HSE12s gives HfZrTiTe6 [P3m1] a density of states within about 0.4 eV of the Fermi level of 0.206 states/eV per atom.
r2SCAN+SOC predicts that a neutral W vacancy (V_W) (4-fold site) in W₃B₂ [P4/mbm] (30-atom cell) has a density of states within about 0.4 eV of the Fermi level of 0.388 states/eV per atom.